Calculated properties

DFT (PBEsol) gives trigonal ScCo3Al2 [P-3m1, No. 164] a density ρ of 6.22 g cm⁻³, an E_hull (compound itself excluded from the hull) of 14 meV per atom and an electronic density of states at the Fermi level N(EF) of 0.22 per eV per atom.

r2SCAN meta-GGA gives rhombohedral TlBS2 [R-3m, No. 166] a heat of formation of -0.56 eV/atom.